Hf0.5Zr0.5O2 in the monoclinic P21/c phase with cation-site fractions of 12.5% Gd and 6.25% Ce and a compensating O-site vacancy fraction of 3.12% (stress-free, Hf13Zr13Gd4Ce2O62 SQS supercell, one configuration) was studied in r²SCAN, where its εr^S (static, mean) equals 19.9, its ε_min^S (static, smallest principal value) equals 17.6, its middle principal static relative permittivity at fixed strain equals 20.3 and its ε_max^S (static, largest principal value) equals 21.7. Within r²SCAN-D4/SMD//B3LYP-D4, Si nitride Si-N bond cleavage by F⁻ (SiH(OH)2-NHSiH3 cluster, water as solvent) (3 additional explicit H₂O, etchant at 1 mol L⁻¹, alternative pathway (associative) rather than the lowest found) (remark: this method missed its lab check; ωB97M-V's Si-N barriers are far below those from measured etch rates) is found to have an activation free energy at 25 °C (largest rise from the reactants or any earlier minimum) of 55.1 kJ mol⁻¹. The (301) surface plane of copper dialuminide [#140] (outer planes as cut: Al/Al/Cu/Al at depths of 0.0/0.1/0.5/0.9 Å, axes: 6.0 × 6.0 × 4.9 Å) was studied in rev-vdW-DF2 (remark: not checked against measurements), where its work function Φ equals 4.3 eV. Within rev-vdW-DF2, the reaction RuO(PhEt)* → Ru(PhEt)* + O* on Ru(0001) (PhEt: ethylbenzene) (remark: this method puts whole depositions too far uphill) is found to have a ΔE_rxn (species adsorbed separately) of -0.56 eV. Within optB88-vdW//r²SCAN+rVV10, the reaction Ru(cymene)(chd) → Ru(cymene)* + chd (Ru(cymene)(chd) = (1,3-cyclohexadiene)(p-cymene)ruthenium) on amorphous Al2O3 with 7.2 OH per nm² (1.11 nm² cell) (remark: r2SCAN+rVV10 missed its lab check on barriers; a lower path may exist; crowded by its periodic images; one patch of a glass that a learned potential made; the products lie above the transition state; the saddle may be that of another motion; the slab has a lower form) is found to have a ΔETS (vs. separated reactants) of -0.13 eV. O vacancy in the vicinity of the a-InGaZnO4/a-SiO2 interface (6.4 Å into the amorphous InGaZnO4 from interface 1, total charge 0, reaction: the O vacancy + H2 → 2 H on its cations) was studied in r²SCAN + transition-state theory with a kT/h prefactor (remark: one path at one site in one model; may include a change elsewhere in the stack; not checked against measurements), where its log10(k_reverse [s⁻¹]) at 125 °C, incl. ZPE equals -2.7 and its log10(k_reverse [s⁻¹]) at 400 °C, incl. ZPE equals 3.9. The metal with the most spin at an O vacancy holding one H (charge 0; with one electron trapped on metals) in non-crystalline In-Ga oxide of metal composition In:Ga = 1:5 was studied in r²SCAN (remark: not checked against measurements; a learned potential made the glass; this method's Ga and In couplings were 30 to 70% too small in two measured radicals; the isotropic part lacks core polarization; such forms are almost never the stable ones; most sites may ionize in a larger cell; some sites aren't minima in HSE06), where its isotropic ¹¹⁵In hyperfine coupling (mean over 5 sites where that is In) equals 4616 MHz, its lowest ¹¹⁵In Fermi contact hyperfine coupling over 5 sites where the metal in question is In equals 2867 MHz, its ¹¹⁵In isotropic hyperfine constant A_iso (highest of the 5 sites at which that atom is In) equals 6465 MHz and its scatter (1σ) of the isotropic ¹¹⁵In hyperfine coupling (over 5 sites where that is In) equals 1484 MHz. interstitial H in amorphous In2O3 (charge -1, with H bonded to In at 1.75 Å, In at 2.08 Å, and 2.59 Å from the nearest O) was studied in r²SCAN (remark: a learned potential made the glass; this method's wavenumbers just missed their lab check), where its frequency of the highest harmonic H mode equals 1694 cm⁻¹ and its Bader charge on H equals -0.39 e. La on Al's site in a stack of amorphous Al2O3 between TiN(001) electrodes with 5.2 more O per nm² (3.6 Å from the electrode's outer plane at interface 1, in the amorphous Al2O3, at a site bonded to 1 N + 5 O, 8.6×10¹³ per cm²) was studied in PBEsol (remark: one site in one model; the defect moves or rebonds away from this site), where its Bader electron transfer from the defect to the electrode equals -0.16 and its net Bader charge of the La atom equals 2.14 e. Within HSE06, Al on the Hf site neighboring an O vacancy defect in ordered Hf0.5Zr0.5O2 [#7] (polar orthorhombic phase, Hf and Zr in alternate (001) planes, charge +2, spin 1/2, on the O site with 2 Hf and 2 Zr at a mean 2.19 Å, about C1 symmetry, nucleus: Hf with 7 O at 2.05 to 2.29 Å, 3.75 Å from the atom with the most spin) (remark: the isotropic part lacks core polarization) is found to have a hafnium-177 hyperfine interaction tensor eigenvalue closest to zero of -5.36 MHz, an intermediate-magnitude principal value of the ¹⁷⁷Hf hyperfine tensor of -6.09 MHz and a ¹⁷⁷Hf A-tensor eigenvalue of largest magnitude of -6.16 MHz. Within rev-vdW-DF2, the Nb_Al defect 2.2 Å beneath the Al/Ir-terminated (110) surface of IrAl (remark: this method missed its lab check on pure metals) is found to have a substitution energy E_sub (Nb on the Al site, elemental solid reference states) of 0.95 eV and a segregation energy relative to the equivalent site 4.4 Å below the surface (negative if this site is favored) of -0.65 eV. Within r²SCAN, a V_O+2H complex in a-InGaZnO (In:Ga:Zn = 1:2:1) (8 sites able to capture electrons sampled, EF − E_CBM = 0) (remark: a learned potential made the glass; not checked against measurements) is found to have a proportion of sites with a stable charge of +2 of 100 %. the reaction CNH2* → CNH* + H* on Co(0001) was studied in r²SCAN+rVV10//rev-vdW-DF2 (remark: not checked against measurements), where its ΔE_rxn (species adsorbed separately) equals 0.07 eV. An O atom (neighbours Ga at 1.85 Å (which has 4 O), Zn at 1.93 Å (4 O), Zn at 1.98 Å (4 O); H at 2.18 Å; 2.18 Å from the defect) at interstitial H (charge 0; as H on metal; nearest metals Zn at 1.8 Å, Zn at 1.8 Å, Ga at 2.9 Å, Ga at 2.9 Å and Zn at 3.2 Å) in amorphous In-Ga-Zn oxide (In:Ga:Zn = 1:3:6) was studied in LAK on r²SCAN geometries (remark: a learned potential made the glass; the structure isn't a minimum in HSE06; this form is never the stable one in HSE06), where its isotropic hyperfine interaction constant of the ¹⁷O nucleus equals -60.0 MHz, its principal value of A(¹⁷O) with the smallest magnitude equals -25.0 MHz, its ¹⁷O hyperfine coupling Ayy (intermediate-magnitude principal value) equals -25.0 MHz and its principal ¹⁷O hyperfine coupling constant of largest magnitude equals -131 MHz. Within r²SCAN, InGaZnO4 (R3m) doped with aluminum to 7.7×10²⁰ atoms/cm³ (6.25% of the zinc sites) (crystal with Ga and Zn in separate layers, periodic array of neutral dopants, at the undoped r2SCAN lattice, site symmetry 3m) (remark: not checked against measurements) is found to have an interatomic distance from Al averaged over its first nearest neighbors (1NN) of 1.808 Å, a shortest distance from Al to an atom in its first coordination shell of 1.807 Å, a maximum Al–ligand bond length of 1.812 Å, a deviation of the aluminum position from the ideal site of 0.01 Å and an average distance from the original host atom to its nearest neighbors before substitution of 1.987 Å. Within r²SCAN, the Σ5 (001) twist grain boundary in rock-salt MgO is found to have a r_min(Mg–Mg) of 2.76 Å, a shortest Mg–O separation of 1.91 Å and a r_min(O–O) of 2.77 Å.